A neutral rhodium vacancy defect in cubic RhF$_{3}$ in Fd-3m, #227 (32-atom cell, F-rich) was studied in SevenNet-l3i5 (machine-learned potential), where its formation energy E$_{f}$ equals -3.34 eV.

Within HSE06, tetragonal Hf$_{2}$Co$_{2}$Au(100) in P4/mbm, #127 (6.9 Å film) (remark: doubtful: it includes the strain energy of another functional's geometry) is found to have a surface energy per unit area of 2.14 J/m².